Relaxed structures from a DFT study of the aqueous cleavage of the Si-F bond of Si(OH)F2-F by water (helped by HF); 3 further explicit waters

They can include metastable forms and fragments. Learned potentials proposed many of the starting structures.

An intermediate (4 F, 10 H, 5 O and 1 Si atoms, singlet), relaxed in B3LYP-D4 in a continuum of water:
20
pbc="F F F"
O -0.427 -1.986 -0.665
Si -1.066 -0.83 -1.677
F -2.487 -1.05 -2.448
F -0.321 0.622 -1.89
F -0.235 -1.439 -3.013
O -1.306 1.905 1.299
F -1.906 -0.168 -0.355
O 1.055 0.972 1.682
O 2.128 1.32 -0.643
O 0.557 -1.524 1.83
H 0.135 -1.734 0.959
H -1.322 2.759 0.838
H -1.62 1.246 0.643
H 0.161 -2.621 -1.101
H 0.135 1.413 1.564
H 2.836 0.691 -0.857
H -0.114 -1.722 2.502
H 1.538 1.094 0.79
H 0.867 -0.041 1.782
H 1.393 1.092 -1.242

The reactants' complex (4 F, 10 H, 5 O and 1 Si atoms, singlet), relaxed in B3LYP-D4 in a continuum of water:
20
pbc="F F F"
O 1.46 -0.104 1.596
Si 1.717 -1.642 1.359
F 0.818 -2.608 2.246
F 3.23 -1.997 1.69
F 1.501 -2.125 -0.147
O 1.081 -0.437 -2.538
F -1.702 -1.294 0.45
O -1.119 2.59 -0.234
O -0.857 0.883 1.936
O -1.339 0.114 -1.453
H -1.534 -0.705 -0.394
H 1.045 -0.858 -3.411
H 1.457 -1.114 -1.951
H 0.529 0.321 1.743
H -0.339 3.12 -0.467
H -1.384 0.13 1.599
H -0.463 -0.085 -1.88
H -1.263 1.032 -1.098
H -1.87 3.203 -0.291
H -0.966 1.577 1.244
